First-principles data

1. clean strained Si(001)-(2×1), ε_∥ = +1.5%, reaction C (second layer) + Si (top layer) → C (top layer) + Si (second layer) (direct exchange between the top two layers; the two bonded atoms swap places directly, with no adatom or vacancy to help), 2.44 nm² supercell: HSE06-D3(BJ)//r2SCAN+rVV10 (remark: not checked against measurements; its electronic state is in doubt; the reference surface relaxed to a lower form) E_rxn -0.56 eV
2. H loss from adsorbed AlH(CH3)2 to give Al(CH3)2* and H* on the Al/Sc termination of Al3Sc(111) after preadsorption of 8.6 Br atoms nm⁻², supercell area of 1.16 nm²: RPBE//rev-vdW-DF2 (remark: this method puts whole depositions too far uphill; the layer rearranges into a higher form than its reference, and a lower one may exist; an adsorbed state may be short-lived) reaction energy at infinite separation of the adsorbed species -1.14 eV
3. reaction SiCH3* → CH3* + Si* on Mo/Si-terminated tetragonal MoSi2(110): rev-vdW-DF2 (remark: not checked against measurements) reaction energy at infinite separation of the adsorbed species 0.42 eV
4. non-crystalline Ta3N5, reaction Ta-N + HCl → Ta-Cl + H-N of one molecule with one Ta-N bond, local geometry of one bond selected for a low transition state: length 1.92 Å, Ta–N–Ta angles involving it 104° and 141°, 5 N nearest neighbours at the attacked Ta, 3 Ta at the leaving N: rev-vdW-DF2 on r2SCAN+rVV10 geometries (remark: the same calculation in r2SCAN+rVV10 missed its lab check on reaction energies; a learned potential made the glass; other bonds change too; the search is unsure in glasses with a metal; the molecule falls apart with no barrier; the attacked bond doesn't fully break) reaction energy relative to the gas-phase molecule and the pristine glass (negative = exothermic) 0.10 eV
5. H-terminated Si(110) (one H per surface Si atom), etch step (*Si)(*SiH)Si(OH)2 + H2O(g) + NH3(g) → (*Si)Si(OH)3 + *SiH2 + NH3(g) (H2O breaking the Si-Si chain bond, with NH3 as the proton's relay; once the site has reacted with 1 H2O), cell area 1.25 nm²: RPBE//r2SCAN+rVV10 (remark: not checked against measurements; other bonds change too) ΣE(isolated products) − ΣE(isolated reactants) 0.44 eV, final-state energy relative to the separated reactants (products still adsorbed) 0.53 eV, energy required to desorb the volatile reaction product -0.09 eV
6. Rh(100)-mediated conversion of Rh(cyclo[C(CH2)CHCHCHCH])(1,3-CHD)* to Rh(1,3-CHD)* and cyclo[C(CH2)CHCHCHCH]*, chd: 1,3-cyclohexadiene: RPBE//rev-vdW-DF2 (remark: this method puts whole depositions too far uphill; an adsorbate's ring lies on the surface, and has nearly left its metal) reaction energy at infinite separation of the adsorbed species -0.26 eV
7. Ge(100)-(2×1) passivated with one H per dimer atom (two per dimer), etch step (*Ge)GeF3 + F(g) → *Ge• + GeF4(g) (F• breaking the last Ge-Ge back bond; once the site has reacted with 2 HF), 1.28 nm² supercell: RPBE//r2SCAN+rVV10 (remark: not checked against measurements; its electronic state is in doubt) E(adsorbed products) − E(separated reactants) -3.01 eV, desorption energy of the gaseous reaction product -0.26 eV
8. the reaction H2O* → OH* + H* on Ir(111) precovered with 2.9 PF3 per nm², 1.03 nm² cell: RPBE//rev-vdW-DF2 (remark: not checked against measurements) reaction energy at infinite separation of the adsorbed species 0.53 eV
9. amorphous SnO2, reaction Sn-O + NH3 → Sn-NH2 + H-O of one molecule with one Sn-O bond, at one 2.07 Å bond picked as typical, with the attacked Sn bonded to 5 O, and the leaving O to 3 Sn at angles of 113° and 128° to the bond: r2SCAN on r2SCAN+rVV10 geometries (remark: the same calculation in r2SCAN+rVV10 missed its lab check on reaction energies; a learned potential made the glass; other bonds change too; the search is unsure in glasses with a metal; the attacked bond doesn't fully break; includes a lasting rearrangement of the glass) reaction energy relative to the gas-phase molecule and the pristine glass (negative = exothermic) 2.19 eV
10. WO3(001) (monoclinic phase, bare surface), etch step HF(g) → F (on 1 W) + H (on 1 O) (HF splitting its H-F bond, starting over W and O), 1.08 nm² supercell: HSE06-D3(BJ)//r2SCAN+rVV10 (remark: not checked against measurements; the product is barely a minimum) energy of reaction, separated reactants to product -0.31 eV
11. the reaction Hf(N(CH3)2)3(NH2)(Cp)* → Hf(HN(CH3)2)(N(CH3)2)2Cp(NH)* on Hf/N-terminated HfN(100): optB88-vdW//rev-vdW-DF2 (remark: this method puts whole depositions too far uphill) reaction energy at infinite separation of the adsorbed species 0.03 eV
12. loss of one H atom from adsorbed CH2CHCCH to the surface, forming CH2CHCC* and H*, on Al-terminated Ni2Al3(10-11): rev-vdW-DF2 (remark: not checked against measurements) reaction energy at infinite separation of the adsorbed species 0.40 eV
13. non-crystalline InGaZnO4, reaction Zn-O + HBr → Zn-Br + H-O of one molecule with one Zn-O bond, typical 1.97 Å reacting bond, attacked Zn 4-fold coordinated by O, leaving O bound to 1 Zn, 1 Ga and 2 In at 104°, 106° and 112° to the bond: rev-vdW-DF2 on r2SCAN+rVV10 geometries (remark: the same calculation in r2SCAN+rVV10 missed its lab check on reaction energies; a learned potential made the glass; other bonds change too; the search is unsure in glasses with a metal; the molecule falls apart with no barrier; includes a lasting rearrangement of the glass) reaction energy relative to the gas-phase molecule and the pristine glass (negative = exothermic) 1.25 eV
14. reaction SiH3CH3* → CH3* + SiH3* on Si-terminated MnP-type RhSi(011) (axes b < a < c) precovered with 4.4 PF3 per nm², supercell area of 1.58 nm²: RPBE//rev-vdW-DF2 (remark: not checked against measurements) reaction energy at infinite separation of the adsorbed species 0.71 eV
15. the reaction CH2CHCH2* → CH2CHCH* + H* on Al/Rh-terminated RhAl(110) precovered with 5.9 AlCl per nm², 1.01 nm² cell: optB88-vdW//rev-vdW-DF2 (remark: not checked against measurements; an adsorbed state may be short-lived) reaction energy at infinite separation of the adsorbed species 1.16 eV
16. Pt(111) surface step *Pt(acac)2 + *O → *Pt(CH3C(O)CHC(CH2)O)(acac) + *OH, acac: acetylacetonate: RPBE//rev-vdW-DF2 (remark: this method puts whole depositions too far uphill) reaction energy at infinite separation of the adsorbed species -0.05 eV
17. OH-covered amorphous Al2O3 (7.2 nm⁻²), etch step *Al + *OH + HF(g) → *Al-F + H2O(g) (HF turning OH into H2O), 1.11 nm² supercell: RPBE//r2SCAN+rVV10 (remark: not checked against measurements; one patch of a glass that a learned potential made; the surface is metastable, as it has a lower form) reaction energy from the separated reactants to the separated products, at the best site found -0.76 eV
18. reaction AlH(CH3)2* → AlH(CH3)* + CH3* on Al/Ni-terminated NiAl(110) precovered with 3.0 (EtCp) per nm², supercell area of 1.64 nm²: RPBE//rev-vdW-DF2 (remark: this method puts whole depositions too far uphill; an adsorbed state may be short-lived) reaction energy at infinite separation of the adsorbed species -0.13 eV
19. Si3H8* dissociation to SiH3SiHSiH3* + H* over Si-precovered, Si-terminated Mo3Si(110) (8.9 adatoms/nm²), supercell area of 1.35 nm²: rev-vdW-DF2 (remark: not checked against measurements) reaction energy at infinite separation of the adsorbed species -0.97 eV
20. reaction H2O* + O* → 2 OH* on Ru/Si-terminated CsCl-type RuSi(110) precovered with 14.4 Si per nm², supercell area of 0.97 nm²: rev-vdW-DF2 (remark: not checked against measurements; the surface itself rearranges; an adsorbed state may be short-lived) reaction energy at infinite separation of the adsorbed species -0.29 eV
21. the reaction MoOCl3* → MoOCl2* + Cl* on Si-terminated Mo5Si3(110): r2SCAN+rVV10//rev-vdW-DF2 (remark: this method puts whole depositions too far uphill; a bond is so stretched that an adsorbate may be little more than its pieces) reaction energy at infinite separation of the adsorbed species -0.80 eV
22. the reaction SiH3CH3* → SiH2CH3* + H* on Ni/Si-terminated NiSi(111) precovered with 6.9 Cl per nm², 1.16 nm² cell: RPBE//rev-vdW-DF2 (remark: not checked against measurements; the layer rearranges into a higher form than its reference, and a lower one may exist) reaction energy at infinite separation of the adsorbed species -0.06 eV
23. decomposition of surface-bound CH3CH2I to surface-bound C2H5 and I on Ru(0001) with 9.8 coadsorbed CO per nm², supercell area of 1.02 nm²: r2SCAN+rVV10//rev-vdW-DF2 (remark: not checked against measurements) reaction energy at infinite separation of the adsorbed species -0.90 eV
24. reaction Hf(CH3)2(Cp)* → Hf(CH3)2* + (Cp)* on Si-terminated HfSi(210) (axes b < c < a): rev-vdW-DF2 (remark: this method puts whole depositions too far uphill) reaction energy at infinite separation of the adsorbed species 0.79 eV
25. bare Si0.5Ge0.5(100), with buckled dimers (p(2×2)), etch step F2(g) → F (on 1 Ge) + F (on 1 Si) (F2 breaking its F-F bond), 1.22 nm² cell: RPBE//r2SCAN+rVV10 (remark: not checked against measurements; one random arrangement of the alloy) relative energy of the product (separated reactants = 0) -7.17 eV
26. the reaction SiH2* → SiH* + H* on Si/Ti-terminated Ti5Si3(0001): r2SCAN+rVV10//rev-vdW-DF2 (remark: not checked against measurements; run without spin, with rev-vdW-DF2's change with spin added; the program warned about an electronic state) reaction energy at infinite separation of the adsorbed species -0.90 eV
27. the reaction Al(CH3)2* + MoO2I2* → Al(CH3)2I* + MoO2I* on Mo(111): rev-vdW-DF2 (remark: this method puts whole depositions too far uphill; a bond is so stretched that an adsorbate may be little more than its pieces; a pose with a barely broken bond is lower) reaction energy at infinite separation of the adsorbed species 0.34 eV
28. non-crystalline HfSiO4, reaction Si-O + HCl → Si-Cl + H-O of one molecule with one Si-O bond, for cleavage of an individual 1.61 Å Si–O bond chosen for a low-lying transition state, target Si bearing 4 O, departing O shared by 1 Si and 1 Hf, bridging angle 109°: PBE0-D3(BJ) on r2SCAN+rVV10 geometries (remark: the same calculation in r2SCAN+rVV10 missed its lab check on reaction energies; a learned potential made the glass; other bonds change too; the search is unsure in glasses with a metal; the molecule splits at another bond first; the attacked bond doesn't fully break) reaction energy relative to the gas-phase molecule and the pristine glass (negative = exothermic) -0.02 eV
29. hydrogenated amorphous carbon (a-C:H) with 36% H (modelled as C96H54), reaction C=C + HBr → C(Br)-CH of one molecule with one C=C bond, at one 1.35 Å bond picked for a low transition state, with the attacked C bonded to 1 H and 2 C, and the double bond's other C to 1 H and 2 C at angles of 118° and 125° to the bond: rev-vdW-DF2 on r2SCAN+rVV10 geometries (remark: the same calculation in r2SCAN+rVV10 missed its lab check on reaction energies; the glass is a bond-switching model) reaction energy relative to the gas-phase molecule and the pristine glass (negative = exothermic) -0.15 eV
30. hydroxylated monoclinic ZrO2(-111), with 4.5 bridging OH per nm², reaction O-H* + O-Zr(NEt2)3* → (O)2Zr(NEt2)2* + HNEt2 (later ligand exchange; following O-H* + Zr(NEt2)4 → O-Zr(NEt2)3* + HNEt2; the grafted Zr is bonded to two O of the surface), 1.33 nm² cell: rev-vdW-DF2//r2SCAN+rVV10 (remark: not checked against measurements; other bonds change too) energy of reaction including desorption of the gaseous product 1.06 eV, ΔE for desorption of the volatile product 0.47 eV
31. otherwise clean GaAs(110), reaction Cl* + H* → HCl(g) (recombinative desorption) at two bonded surface atoms (Ga-Cl and As-H), 1.35 nm² cell: HSE06-D3(BJ)//r2SCAN+rVV10 (remark: not checked against measurements) energy change of reaction, final state = separated products 1.35 eV, reaction energy to the adsorbed products, before desorption 0.99 eV, energy cost of desorbing the gaseous product from the surface 0.36 eV
32. amorphous SiO2 containing one OH for every six silicon atoms (simulated as Si36O75H6), reaction Si-O + CH3OH → Si-OCH3 + H-O of one molecule with one Si-O bond, single site chosen for a low-energy product: bond length 1.61 Å, Si under attack with 4 O neighbors, departing O with 2 Si neighbors and a bond angle of 141°: r2SCAN+rVV10 (remark: this method missed its lab check on reaction energies; the glass is a bond-switching model) reaction energy relative to the gas-phase molecule and the pristine glass (negative = exothermic) -0.73 eV